With optB88-vdW on rev-vdW-DF2 geometries, we obtain for an ordered monolayer of the phosphonic acid C2H7O3P (R-PO(OH)2 → RPO3H* + ½ H2, R = ethyl) on (111) face of bare rhodium (grafting density 4.02 molecules/nm², 1 per simulation cell) (remark: not checked against measurements; noisy by about 0.05 eV) a work function of the bare surface of 5.46 eV.

With optB88-vdW on rev-vdW-DF2 geometries, we obtain for an ordered monolayer of the thiol C12H23F3S (R-SH → RS* + ½ H2, R = 12,12,12-trifluorododecyl) on (110) face of bare tantalum (grafting density 4.35 molecules/nm², 1 per simulation cell) (remark: not checked against measurements; noisy by about 0.05 eV) a work function of the bare surface of 4.99 eV.

With r2SCAN+rVV10 on rev-vdW-DF2 geometries, we obtain for an ordered monolayer of the phosphonic acid C8H19O3P (R-PO(OH)2 → RPO3H* + ½ H2, R = octyl) on (110) face of bare copper (grafting density 3.19 molecules/nm², 2 per simulation cell) (remark: not checked against measurements) a work function of the bare surface of 4.55 eV.

With r2SCAN+rVV10 on rev-vdW-DF2 geometries, we obtain for an ordered monolayer of the alcohol C4H10O (R-OH → RO* + ½ H2, R = butyl) on bare Ir(111) (5.24 molecules per nm², 1 per cell) (remark: not checked against measurements) a work function of the bare surface of 5.64 eV.